Simulation summary

## CoPdNi₂(11-20) (P-6m2), 7.7 Å film
GGA-PBEsol results
average DOS within approximately ±0.2 eV of the Fermi level: 1.366 states/eV per atom
spin polarisation near the Fermi level: -73.25 %
largest atomic spin magnetic moment: 1.996 Bohr magnetons